Computed values

Cu1 In6 Rh5 (space group P2/m) by r2SCAN -> states at the Fermi level per eV per atom of its element (Rh 4d) 0.57, states at the Fermi level per eV per atom of its element (Cu 3d) 0.099, states at the Fermi level per eV per atom of its element (In 5s) 0.028, states at the Fermi level per eV per atom of its element (In 5p) 0.22